With r²SCAN, we obtain for LaRuIrAsP in C222_1 a formation energy of -1.00 eV/atom.
With PET-OMAD-S (machine-learned potential), we obtain for a neutral Al vacancy in LaInAl in P-6m2 (36-atom cell, from the pure elements) (remark: doubtful: the cell's symmetry or starting geometry may have kept it from a lower structure) a formation energy of 0.03 eV.
With GGA-PBEsol, we obtain for a neutral vacant C site in Ga3SiCN3 in Pm (pure-element reservoirs, 32-atom supercell) a formation energy of 4.29 eV.
Calculations on CdHg2SeTe2(010) in Cmc2_1 (3.9 Å thick film) with r²SCAN yield a surface energy of 0.17 J/m2.
Calculations on Hg-site Cu in HgSe in P4_2/mnm (substituted fraction x = 1/16) with r2SCAN+D4 yield a substitution energy of 0.60 eV.
With GGA-PBEsol, we obtain for Hf2MoSi2(100) in P4/mbm (6.6 Å thick film) a surface energy of 2.77 J/m2.
Calculations on an isolated sheet of Y2CI2 in P-3m1 (3-layer) with HSE06+D3 yield an ionization energy of 5.61 eV.
With PBEsol+DMFT, we obtain for the (010) surface of BaPd2SnSb in P21/m (9.3 Å film) a largest lasting moment of a d shell in the paramagnet of 0.019 μB, a largest instantaneous moment of a d shell of 0.667 μB and a mass enhancement of the quasiparticles of 1.010.